| formula | symmetry | case | method | nearest He–Al separation [Å] | nearest He–Ru separation [Å] | off-center displacement of He from the vacancy at the nearest ideal Al site [Å] |
|---|---|---|---|---|---|---|
| Ru2Al3 | I4/mmm | He trapped at a vacancy of Al, the lowest of the inequivalent Al sites, He next to 9 Al and 5 Ru | r2SCAN meta-GGA | 2.46 | 2.73 | 0.33 |